{"formula": "bare m-ZrO2(-111) surface", "case": "surface Zr atom (bonded to 6 O, and to F of the adsorbate; 1.3 Å below the adsorbate-free surface's top heavy atom; one of 2 alike) beside intact adsorbed BF3, coverage 0.75 per nm²", "xc": "PBEsol ΔSCF on r²SCAN+rVV10 geometries", "remark": "its lab check passed, but had no case like this; less sure for a transition metal in a compound", "E_B(Zr 3d5/2) − E_B(substrate Zr 3d5/2) [eV]": 0.19}